DFT results

When Ga$_{5}$InSb$_{6}$ (P3m1, no. 156) is calculated with r2SCAN+D4, the V/N is 29 Å³ per atom.

When PdV$_{4}$ (I4/mmm, no. 139) is calculated with r²SCAN, the DOS near E$_{F}$ (about ±0.2 eV) is 1.107 states/eV per atom.

We ran HISS on Cd4STeSe2 (Pc) and found that its electron effective mass m* is 0.14 mₑ.

When Au$_{2}$SiSe$_{3}$ (Imm2, no. 44) is calculated with r²SCAN, the mass per unit volume is 7.465 g/cm^3, the mean NN distance is 2.392 Å, the a is 4.074 Å, the length of lattice vector b is 11.99 Å, the c lattice constant is 6.002 Å and the mean distance between the gold site and the 4 closest atoms is 2.638 Å.

When PbTe (P6$_{3}$/mmc, no. 194) ([11-20] axis strained uniaxially by -1.6%) is calculated with SevenNet-l3i5 (machine-learned potential), the wavenumber of the lowest-lying optical phonon at the Brillouin zone centre (negative if imaginary) is 18.99 cm-1.

We ran SevenNet-l3i5 (machine-learned potential) on CsLaS2 (P63/mmc) (remark: without LO-TO splitting) and found that its top zone-centre optical mode is 229 cm-1.

When Tl$_{2}$CaBr$_{4}$ (C2/m, no. 12) is calculated with GGA-PBEsol, the hole effective mass m$_{h}$* harmonically averaged over directions is 1.026 mₑ, the Hill-averaged shear modulus G$_{H}$ is 7.71 GPa, the polycrystalline Young's modulus (Hill) is 19.29 GPa, the Voigt-Reuss-Hill Poisson ratio ν$_{VRH}$ is 0.251, the v$_{L}$ (polycrystal) is 2.056 km/s and the polycrystalline transverse sound velocity is 1.186 km/s.

When CO2 (R-3c) (at 3 GPa) is calculated with HISS, the calculated E$_{g}$^dir is 9.925 eV.

When Mg$_{4}$CdS$_{2}$Se$_{3}$ (Imm2, no. 44) is calculated with PET-MAD-S 1.6 (machine-learned potential), the Hill-averaged shear modulus G$_{H}$ is 18.90 GPa, the polycrystalline Young's modulus (Hill) is 50.56 GPa, the Voigt-Reuss-Hill Poisson ratio ν$_{VRH}$ is 0.337, the v$_{L}$ (polycrystal) is 4.790 km/s, the polycrystalline transverse sound velocity is 2.374 km/s and the Debye temperature from elastic constants is 270.3 K.

When SnZrLi$_{6}$ (Amm2, no. 38) is calculated with GAM, the ΔE$_{f}$ is 0.1 eV/atom.

We ran HSE on Ag$_{2}$Cs$_{2}$SeTe (P-6m2, no. 187) (in the unit cell of Rb$_{2}$Ag$_{2}$SeTe) and found that its calculated energy band gap is 1.1 eV.

When IrLiRb$_{2}$I$_{2}$Br$_{4}$ (C2/m, no. 12) is calculated with GGA-PBEsol (remark: doubtful), the electron effective mass m* is 1.05 mₑ.

We ran rMS-RPBEl on Mg$_{2}$SeTe (P4/mmm, no. 123) and found that its calculated energy band gap is 1.1 eV.

We ran HSE on Zn$_{2}$GeO$_{4}$ (Cmc2$_{1}$, no. 36) and found that its calculated energy band gap is 3.3 eV. When Zn2GeO4 (R-3) is measured, the band gap is 4.68 eV.

When CuRhTa$_{2}$ (P4/mmm, no. 123) is calculated with r²SCAN, the ΔE$_{f}$ is -0.1 eV/atom.

We ran r²SCAN on Ca2Nb2O7 (C2/m) and found that its Hill-averaged shear modulus G$_{H}$ is 30.32 GPa, its polycrystalline Young's modulus (Hill) is 82.03 GPa, its Voigt-Reuss-Hill Poisson ratio ν$_{VRH}$ is 0.353, its v$_{L}$ (polycrystal) is 6.126 km/s and its polycrystalline transverse sound velocity is 2.922 km/s.

When VScO$_{4}$ (P2/c, no. 13) is calculated with TPSS (remark: doubtful: it includes the strain energy of another functional's geometry), the ΔE$_{f}$ is -2.8 eV/atom.

We ran DFT-LDA on KNa2BiBr6 (R3) (-0.8% biaxial strain in the (0001) plane) and found that its strain energy per atom is 0.290 meV per atom and its avg. in-plane stress (+ = tension) is -0.191 GPa.

We ran r²SCAN on PbS (P2$_{1}$/m, no. 11) (1.5 GPa) and found that its wavenumber of the lowest-lying optical phonon at the Brillouin zone centre (negative if imaginary) is 34.12 cm-1.

We ran HISS on GaIn$_{2}$Hf (I-4m2, no. 119) (in the unit cell of HfIn$_{2}$Al) and found that its calculated energy band gap is 0.0 eV.

When Ti$_{8}$CN (Fm-3m, no. 225) is calculated with r²SCAN, the mass per unit volume is 4.616 g/cm^3, the mean NN distance is 2.256 Å, the a is 8.380 Å, the avg. distance from N to its 6 NNs is 2.074 Å and the avg. distance from C to its 6 NNs is 2.116 Å.

When Au$_{3}$Ca$_{2}$Sr (P4/mmm, no. 123) is calculated with MS-B86bl, the DOS near E$_{F}$ (about ±0.2 eV) is 0.687 states/eV per atom.

We ran r²SCAN on NaSrCdBi (F-43m) and found that its wavenumber of the lowest-lying optical phonon at the Brillouin zone centre (negative if imaginary) is 52.12 cm-1.

We ran r²SCAN on Li$_{2}$Rb$_{2}$SeTe (P4mm, no. 99) (remark: doubtful) and found that its hole effective mass m$_{h}$* harmonically averaged over directions is 0.902 mₑ.

When cubic ReO$_{3}$ (6 GPa) is calculated with PET-OMAD-S (machine-learned potential) (remark: without LO-TO splitting), the top zone-centre optical mode is 758 cm-1.

We ran r²SCAN on AlMn$_{3}$V$_{2}$ (Cmmm, no. 65) (uniaxially strained by +1.6% along [100], zero transverse strain) (remark: doubtful; without LO-TO splitting) and found that its top zone-centre optical mode is 344 cm-1.

We ran r²SCAN on Au2Al2Se3S (P1) and found that its static dielectric constant κ is 13.

We ran HSE12s+SOC on VZr$_{3}$Ti$_{4}$Ge$_{4}$ (I-42m, no. 121) and found that its DOS near E$_{F}$ (about ±0.4 eV) is 0.663 states/eV per atom.

We ran HSE on W$_{5}$Cr$_{4}$V$_{3}$ (Imm2, no. 44) and found that its ΔE$_{f}$ is 0.3 eV/atom.

We ran mBJ on SnPb$_{3}$Se$_{4}$ (R-3m, no. 166) (under biaxial strain of -3% in the (0001) plane) (remark: doubtful: the gap is so narrow that the bands may be crossed or inverted) and found that its calculated E$_{g}$^dir is 0.455 eV.

We ran PBEsol+SOC on MoHf$_{3}$CN$_{3}$ (Pm-3m, no. 221) and found that its DOS near E$_{F}$ (about ±0.2 eV) is 0.460 states/eV per atom, its maximum spin magnetic moment on a single atom is 0.682 Bohr magnetons and its magnitude of the largest atomic orbital magnetic moment is 0.032 Bohr magnetons.

We ran HSE on NbZrBa$_{2}$O$_{6}$ (Fm-3m, no. 225) and found that its calculated energy band gap is 0.0 eV.